| formula | system | functional | remark | on-site force constant of Cr along the softest direction [eV/Å²] | on-site force constant of Cr along the intermediate principal axis [eV/Å²] | on-site force constant of Cr along the stiffest direction [eV/Å²] |
|---|---|---|---|---|---|---|
| zinc blende SiC | Cr replacing C (Cr$_{C}$), defect charge +2, spin moment 2 μ$_{B}$, off-center Cr in a vacancy-interstitial-like configuration | HSE06 hybrid DFT | from a small supercell, whose images affect the defect strongly; the force constants are rough | 14.4 | 27.1 | 29.7 |